DFT results

crystal	space group	theory	remark	net magnetic moment μ [μB/atom]
B2LiMg	R3m, No. 160	r²SCAN	-	0.0
chalcopyrite silver aluminum sulfide	I-42d, No. 122	r2SCAN+rVV10	-	0.0
MoP4Si	R3m, No. 160	r²SCAN	-	0.0
CoNi2	Cmcm, No. 63	r²SCAN	-	1.1
MgAl2SiP4	P-42m	r²SCAN	-	0.0
Al2Ni3Zn	P4/mmm, No. 123	r²SCAN	-	0.0
NaVMo2Se6	P63/mcm	r²SCAN	-	0.0
NiO6Pr2Zn	P21/c, No. 14	r²SCAN	4f moments left out	0.0
LaZn2	P63/mmc, No. 194	r²SCAN	-	0.0
O8SeTe3	P-1, No. 2	HSE06+D3	-	0.0
IrO9Ta3	P63, No. 173	r2SCANh	-	0.0
NiTc9	Amm2, No. 38	r²SCAN	-	0.0
ordered CdSb0.25P0.75	Pc, No. 7	r2SCAN+rVV10	-	0.0
FeMo8Ta	P4/m, No. 83	r²SCAN	-	0.3
Al3Ni2Si	P-4m2, No. 115	r²SCAN	-	0.0
PdS6V2	C2/m, No. 12	r2SCAN+rVV10	-	0.0
Bi5K11O11	Cm, No. 8	r2SCAN+rVV10	-	0.0
LiNb2O4	Pnnm	r²SCAN	the magnetic order is undecided	0.0
CaS6Zr3	C2/m, No. 12	r2SCAN+rVV10	-	0.0
AsBiSb	P-3m1, No. 164	r2SCAN+rVV10	-	0.0
ZrSiO4	I41/amd	HSE	-	0.0
BaBi4Cs2O12Rb	P4/mmm, No. 123	r2SCAN+rVV10	-	0.0
N8NbZr6	P4332, No. 212	r²SCAN	-	0.0
AgCoNiO4Pd	P2/m, No. 10	r²SCAN	-	0.0